DFT results

With DD-PBE0 on HSE06 geometries, we obtain for the Sr-Ta pair (Sr_Hf–Ta_Hf) in monoclinic hafnium oxide (P21/c) (charge -2, spin 1/2, about C1 symmetry, nucleus: Hf with 7 O at 2.07 to 2.26 Å, 3.41 Å from the atom with the most spin) (remark: hardly checked against measurements for such a metal; the isotropic part lacks core polarization) an A_iso(¹⁷⁷Hf) of 8.34 MHz and a ¹⁷⁷Hf anisotropic hyperfine parameter b (A∥ = a + 2b) of 0.30 MHz.

Calculations on the Al-F pair (Al_Zr–F_O) in HZO (Pc) (polar orthorhombic phase, Hf and Zr in alternate (001) planes, charge -1, spin 1/2, on the O site with 1 Hf and 2 Zr at a mean 2.11 Å, about C1 symmetry, nucleus: Hf with 7 O at 2.06 to 2.28 Å, 3.57 Å from the atom with the most spin) with PBEsol on HSE06 geometries (remark: hardly checked against measurements for such a metal; the isotropic part lacks core polarization) yield an A_iso(¹⁷⁷Hf) of 5.46 MHz and a ¹⁷⁷Hf anisotropic hyperfine parameter b (A∥ = a + 2b) of 0.43 MHz.